Calculations on BaB4S7 in Pmn21 with r2SCAN meta-GGA yield a wavenumber of the most intense infrared band of 643 1/cm, a band strength A of the most intense IR absorption of 1047 km/mol, a total integrated IR intensity of 5114 km/mol and a highest polar LO phonon frequency of 784 1/cm.

Calculations on Sr2BN2Br in R-3m, No. 166 with r2SCAN meta-GGA yield a NN B–N separation of 1.34 Å, a NN Sr–N separation of 2.52 Å and a NN Sr–Br separation of 3.29 Å.